formula	system	functional	remark	result
α-cristobalite SiO₂(101) surface with a single-silanol density of 4.9 nm⁻²	reaction O-Hf(C5H5)(NMe2)2* + H2O → O-Hf(C5H5)(NMe2)(OH)* + HNMe2 (co-reactant's ligand exchange; following O-H* + HfCp(NMe2)3 → O-Hf(C5H5)(NMe2)2* + HNMe2; the grafted Hf is bonded to one O of the surface), cell cross-section 1.63 nm² parallel to the surface	HSE06-D3(BJ)//r²SCAN+rVV10	not checked against measurements	adsorption energy before reaction, E(adsorbed) − E(separated) -0.76 eV; overall reaction energy, from separated reactants to separated products -0.65 eV; reaction energy to the adsorbed product state, referenced to the separated reactants, before desorption -0.92 eV; E_des of the gaseous product 0.27 eV
otherwise H-covered 4H-SiC(000-1) with bilayer steps	reaction BH3(g) → BH2* + H* (dissociative adsorption; BH2 goes to the C atom and H to the Si atom) at an atom of a step's edge and a top atom bonded to it (bare Si and bare C), 2.62 nm² cell	rev-vdW-DF2//r²SCAN+rVV10	not checked against measurements	adsorption energy before reaction, E(adsorbed) − E(separated) -2.05 eV; ΔE_rxn from the separated reactants to the product -3.23 eV
Cl-covered Si(001)-2×1, strained by +3.0% in its plane	reaction H(g) + Cl* → HCl(g) (abstraction by a radical) at a surface Si atom, 2.51 nm² cell	HSE06-D3(BJ)//r²SCAN+rVV10 with a CCSD(T) cluster correction	not checked against measurements	adsorption energy before reaction, E(adsorbed) − E(separated) -0.01 eV; overall reaction energy, from separated reactants to separated products -0.38 eV; reaction energy to the adsorbed product state, referenced to the separated reactants, before desorption -0.59 eV; E_des of the gaseous product 0.20 eV
Si₀.₅Ge₀.₅(100)-(2×1) with its dimer atoms each bearing one Cl	etch step (*Si)SiCl3 + HCl(g) → *SiH + SiCl4(g) (HCl breaking the last Si-Si back bond; once the site has reacted with 2 HCl), simulation cell with a 1.22 nm² cross-section parallel to the surface	HSE06-D3(BJ)//r²SCAN+rVV10 with a ωB97M-V cluster correction	not checked against measurements; includes the strain of a crowded layer; one random arrangement of the alloy	E_ads of the reactant prior to reaction (more negative = stronger binding) -0.17 eV; net reaction energy including product desorption, relative to the separated reactants -1.42 eV; reaction energy to the adsorbed products, referenced to the separated reactants, excluding desorption -1.94 eV; desorption energy (E_des) of the gas-phase product 0.52 eV